First-principles data

Q: What does LAK with a full core hole on r2SCAN geometries give for an O atom (of a hydroxyl; neighbours Zn at 2.08 Å (which has 4 O), In at 2.22 Å (6 O), In at 2.25 Å (6 O); H at 0.971 Å; 0.97 Å from the defect) at interstitial H (charge +1; as a hydroxyl; nearest metals In at 2.7 Å, Zn at 2.8 Å, In at 2.8 Å, In at 3.1 Å and In at 3.1 Å) in a-InGaZnO₄ cooled at a rate of 270 × 10¹² K/s (1 eV broadening, energy scale calibrated to ZnO's measured peak) (remark: not checked against measurements; a learned potential made the glass; includes a lasting rearrangement of the glass)?
A: The σ_peak (O K-edge absorption, 1st of 2 peaks) is 1.24 Mb and the oxygen K-edge photoabsorption cross section at peak 2 of 2 is 1.12 Mb.